Calculated properties

When an O atom (bonded to 1 Ga and 3 Zn; 3.73 Å from the defect) at interstitial H (charge +1; as a hydroxyl; nearest metals Zn at 2.3 Å, Zn at 2.4 Å, Zn at 2.5 Å, In at 2.5 Å and In at 2.7 Å) in amorphous InGaZnO₄ (a-InGaZnO₄) is calculated with HSE06 on r2SCAN geometries (remark: such values missed their lab check; a learned potential made the glass), the oxygen-17 quadrupolar coupling C_Q is -2.12 MHz.